First-principles data

Calculations on Cd2Cu2Mg3P4 [P-3m1] with HSE06 (remark: doubtful: it includes the strain energy of another functional's geometry) yield a formation energy of -0.35 eV/atom.
With PBEsol, we obtain for Co6Pt5Mn [Cmmm] a formation energy of -0.04 eV/atom.
With PBEsol, we obtain for Ga4Ag3Pt [R3] a formation energy of -0.16 eV/atom.
With SevenNet-0 (machine-learned potential), we obtain for AuAgNi8 [P2/m] a formation energy of 0.15 eV/atom.
With LAK, we obtain for HgNi2Sc3 [P4/mmm] (remark: doubtful: it includes the strain energy of another functional's geometry) a formation energy of -0.30 eV/atom.
With PET-MAD-S 1.6 (machine-learned potential), we obtain for Mg3Be2SSe4 [I-4m2] a formation energy of -1.23 eV/atom.
With r2SCAN, we obtain for Cu2MgSiTe4 [Amm2] a formation energy of -0.26 eV/atom.
With PBEsol, we obtain for Fe8Mo [I4/mmm] a formation energy of 0.09 eV/atom.
Calculations on Hf6RuTeSe [P-6] with r2SCAN yield a formation energy of -0.59 eV/atom.
Calculations on AgNi2RhMg4 [R-3m] with SevenNet-0 (machine-learned potential) yield a formation energy of -0.28 eV/atom.
Calculations on Ni4MnV5 [P4/mmm] with MACE-MPA-0 (machine-learned potential) yield a formation energy of -0.14 eV/atom.
With HSE06, we obtain for Ti2ScSrBa2O9 [P-3m1] a formation energy of -3.10 eV/atom.
Calculations on Mn5B2 [C2/c] with r2SCAN (remark: doubtful) yield a formation energy of -0.19 eV/atom.
With mBEEF, we obtain for Pt4RhFe [Amm2] (remark: doubtful: it includes the strain energy of another functional's geometry) a formation energy of -0.14 eV/atom.
Calculations on InSeBr [P21/m] with vdW-DF3-opt1 yield a formation energy of -0.77 eV/atom.
Calculations on SrSb2 [P21/m] with r2SCAN yield a formation energy of -0.81 eV/atom.